First-principles data

reaction TiCpCl3* → TiCl3* + (Cp)* on Al-terminated γ-TiAl(110) precovered with 7.3 CH3 per nm², 1.37 nm² cell / rev-vdW-DF2 (remark: the saddle has no imaginary mode on a rigid slab; the surface itself rearranges; the program warned about an electronic state; counts from the reactant's rearranged layer; a lower path may have been missed; DFT didn't follow the whole path) / Ti-C distance in the transition state (breaking bond): 3.59 Å / net Bader charge on the adsorbate in the transition state: -0.94 e / zero-point correction to the forward barrier: -0.13 eV